First-principles data

Within r²SCAN, InRhRuHf (space group F-43m) (remark: doubtful) is found to have a bulk resistivity at room temperature of 10.6 μΩ-cm.
Within GGA-PBEsol, PtMg2O4 (space group Imma) is found to have an average volume per atom of 11.1 Å^3/atom.
TaLu2ScO7 (space group Cmcm) was studied in GGA-PBEsol, where its average electronic part of the relative permittivity equals 5.076 and its directionally averaged long-wavelength refractive index equals 2.253.
Within r²SCAN, ordered Cd0.25Hg0.5Zn0.25S (space group Cm) ([100] axis strained by -1.5%, remaining dimensions unchanged) is found to have a min. optical phonon freq. at Γ (imag. as negative) of 18.22 cm^-1.
Pt4Si3Ge (space group Pm) (-1% uniaxial strain along [001]) was studied in vdW-DF-cx, where its DOS within ~0.2 eV of E_F equals 0.238 states/eV per atom.
Ba2Ca4Sr3Mg3 (space group C2/m) was studied in GGA-PBEsol, where its calculated energy band gap equals 0.00 eV.
Hg2CdSe2Te (space group Imm2) was studied in HSE, where its average volume per atom equals 31.2 Å^3/atom.
Within B3LYP+SOC, Ca2Ta2O7 (space group Fd-3m) (-1.5% uniaxial strain along [111]) is found to have a calculated energy band gap of 3.99 eV.
Pb3BaO4 (space group I4mm) was studied in HLE16, where its average electronic part of the relative permittivity equals 4.049, its directionally averaged long-wavelength refractive index equals 2.012 and its n_e − n_o equals -0.174.
Within vdW-DF3-opt1, PdMg2O4 (space group Cmmm) is found to have a calculated minimum direct band gap of 1.538 eV.
Within r²SCAN, WTa4 (space group R-3m) is found to have an average volume per atom of 17.5 Å^3/atom.
Within HSE, Ni2ZrSi2 (space group I4/mmm) (ε_biax = -0.75% in the (110) plane) is found to have a calculated energy band gap of 0.00 eV.